Simulation summary

wurtzite AlN in P63mc, Ge on Al's site next to interstitial H, charge -1, spin 1/2, about Cs symmetry, nucleus: Al with 4 N at 1.87 to 1.90 Å, 6.23 Å from the atom with the most spin, mean of 2 alike; r²SCAN on HSE06 geometries (remark: this charge is never the stable one); ²⁷Al nuclear quadrupole coupling constant (NQCC) 2.24 MHz; spin density integrated over the atom's Voronoi cell 0.002 electrons